Sr2BaPBi (P4/mmm) by PET-MAD-S 1.6 (machine-learned potential) -> formation energy -1.09 eV per atom
CaYSeS (P4mm) by hybrid DFT (HSE06) -> formation energy -2.14 eV per atom
Fe7Pt (I4/mmm) by SevenNet-0 (machine-learned potential) -> formation energy -0.09 eV per atom
Ti2SiC MAX phase by PET-OMAD-S (machine-learned potential) -> formation energy -0.90 eV per atom
HfFeAl5 (P4/mmm) by DFT (r2SCAN) -> formation energy -0.34 eV per atom
Sc4IrCu2Zn (R-3m) by hybrid DFT (HSE06) -> formation energy -0.58 eV per atom
NbMoNi2Co4 (Cmmm) by SevenNet-0 (machine-learned potential) -> formation energy -0.12 eV per atom
Ag2TiN2 (P-3m1) by PET-MAD-S 1.6 (machine-learned potential) -> formation energy -0.33 eV per atom
Sc3VCo4 (P4/mmm) by SevenNet-0 (machine-learned potential) -> formation energy -0.34 eV per atom
Sr2CoPO6 (Fm-3m) by DFT (PBEsol) -> formation energy -2.20 eV per atom
Pb2SeTe (Fd-3m) by GAM -> formation energy -0.37 eV per atom
Y2Sc3Ga2N7 (I4mm) by MACE-MPA-0 (machine-learned potential) -> formation energy -1.23 eV per atom
Ru3Ni2Cu (P4mm) by DFT (PBEsol) -> formation energy 0.19 eV per atom
MgCd3SeTe3 (R3m) by DFT (r2SCAN) -> formation energy -0.75 eV per atom
BaCoZnAl (R3m) by DFT (r2SCAN) -> formation energy -0.09 eV per atom
Pb3Sn2CdS6 (C2/m) by DFT (r2SCAN) -> formation energy -0.59 eV per atom
CsRb2ReO4 (I-42m) by DFT (PBEsol) -> formation energy -1.68 eV per atom
Hf4S5Te3 (P3m1) by r2SCAN+D3(BJ) -> formation energy -1.52 eV per atom
AuSbTe2 (Amm2) by DFT (r2SCAN) -> formation energy -0.05 eV per atom
Sr2Hg2InGa5 (C2) by GAM -> formation energy -0.09 eV per atom
Sr3Al3Ge2NbO14 (P321) by DFT (PBEsol) -> formation energy -2.78 eV per atom
HfIrSn (Pnma) by DFT (PBEsol) -> formation energy -0.55 eV per atom
AgCdSbS4 (P1) by DFT (PBEsol) -> formation energy -0.14 eV per atom
Nb6AlPb (Pm-3) by hybrid DFT (HSE06) (remark: doubtful: it includes the strain energy of another functional's geometry) -> formation energy -0.11 eV per atom